DFT results

According to r2SCAN+U, the (010) surface of FeAlO(PO4) [P21/c] (ending in O over AlO2, from the bulk band edges) has a valence band maximum below the vacuum level of 6.91 eV.
According to r2SCAN with HSE06 band edges, a F substitutional on S (F<sub>S</sub>) in stannite copper cadmium tin sulphide (under the most favorable growth conditions for the defect) has a ΔE<sub>f</sub>(q = +1) with the Fermi energy at the VBM of 0.49 eV, a ΔE<sub>f</sub>(q = 0) with the Fermi energy at the VBM of 1.49 eV and a ΔE<sub>f</sub>(q = -1) with the Fermi energy at the VBM of 2.17 eV.